Computed values

GGA-PBE run on cubic sodium tetraselenophosphate finished: volume per atom = 25.2 A^3/atom
GGA-PBEsol run on orthorhombic InCuO (Cmme), at 10 GPa finished: N(E) within ~0.2 eV of EF = 0.166 states/eV per atom
vdW-DF2 run on tetragonal Pb₂BiTaO₆ (P4/mmm) (remark: doubtful: it includes the strain energy of another functional's geometry) finished: formation energy = -1.79 eV atom⁻¹
LDA run on tetragonal MoGeSi (I4mm), biaxial ε∥ = +1.5%, (001) plane finished: energy relative to the unstrained structure = 8.570 meV per atom, avg. in-plane stress (+ = tension) = 6.546 GPa
GGA-PBEsol run on CaHfAsBr (Pmm2) finished: volume per atom = 22.4 A^3/atom
GGA-PBEsol run on CdMgSSe (P3m1), +0.5% biaxial strain in the (11-20) plane finished: volume per atom = 25.6 A^3/atom
PET-OMAD-S (machine-learned potential) run on Sn3Si7 (R3m) (remark: without LO-TO splitting) finished: top zone-centre optical mode = 463 cm-1
r²SCAN run on In2AlAsSb2 (P3m1), +3% biaxial strain in the (0001) plane finished: energy relative to the unstrained structure = 17.62 meV per atom, avg. in-plane stress (+ = tension) = 2.913 GPa
GGA-PBEsol run on monoclinic HfZrTiSiO₈ (P2), biaxial ε∥ = -1%, (100) plane finished: electron effective mass = 1.00 m₀
LDA run on cubic Cs₂TlFeF₆ (Fm3̄m) finished: net spin moment = 0.50 μ_B/atom
GGA-PBE run on orthorhombic LaNiGa₂ (Cmmm), biaxial ε∥ = +2.25%, (001) plane finished: N(E) within ~0.2 eV of EF = 0.671 states/eV per atom
GGA-PBE run on trigonal MgZn₅O₆ (P3m1), biaxial ε∥ = -1%, (0001) plane finished: theoretical Eg^dir = 1.218 eV
HSE06@PBE run on monoclinic K₄NaCl₅ (C2/m), biaxial ε∥ = +1%, (001) plane finished: theoretical Eg^dir = 6.221 eV
PBE+D3 run on orthorhombic germanium diselenide (Ibam), in the unit cell of SiSe₂ finished: harmonic average of the effective mass of holes over crystal directions = 1.568 m₀
MACE-MPA-0+D3(BJ) (machine-learned potential) run on monoclinic magnesium titanate (C2/m), biaxial ε∥ = +1.5%, (001) plane finished: lowest zone-center optical phonon frequency (negative if imaginary) = 101.0 cm-1
PBE+D3(BJ) run on trigonal Ga₈Se₅S₃ (P3m1), biaxial ε∥ = -4.5%, (0001) plane finished: lattice constant a = 3.539 Å, c = 32.18 Å, density = 4.989 g/cm3, mean nearest-neighbour distance = 2.381 Å, shortest Ga–neighbor distance in the first coordination shell = 2.327 Å, longest Ga bond length in the first coordination shell = 2.445 Å
PBE+D3(BJ) run on hexagonal W₃ReSe₈ (P6̄m2), +1.6% uniaxial deformation along [112̄0] finished: volume per atom = 19.9 A^3/atom
GGA-PBE run on hexagonal close-packed magnesium finished: lattice constant a = 3.202 Å, c = 5.168 Å, density = 1.759 g/cm3, mean nearest-neighbour distance = 3.177 Å, shortest Mg–neighbor distance in the first coordination shell = 3.177 Å, longest Mg bond length in the first coordination shell = 3.202 Å [experiment: a = 3.209, c = 5.21 Å (298 K), density 1.74 g/cm³ (hex)]
GGA-PBEsol run on orthorhombic Fe₂PSe₅ (Imma) finished: density = 5.067 g/cm3, mean nearest-neighbour distance = 2.373 Å, lattice constant a = 6.665 Å, b = 6.665 Å, c = 15.86 Å, average distance from the Se site to its first coordination shell = 2.454 Å
GGA-PBE run on HfPtS₂Te₂, 2D form finished: N(E) within ~0.2 eV of EF = 0.279 states/eV per atom
GGA-PBEsol run on FePTe₃, 2D form, uniaxial ΔL/L0 = +4% along the in-plane direction orthogonal to a shortest lattice vector finished: VBM depth below vacuum = 4.77 eV
rev-vdW-DF2 run on TaSiCSn (P3m1) finished: formation energy = 0.49 eV atom⁻¹
PBE0 run on orthorhombic GaB₂N₂P (Amm2), in the unit cell of AlB₂N₂P finished: theoretical Eg^dir = 2.327 eV
PET-OMAD-S (machine-learned potential) run on rhombohedral SnPb₄SeTe₄ (R3m) finished: lowest zone-center optical phonon frequency (negative if imaginary) = 32.08 cm-1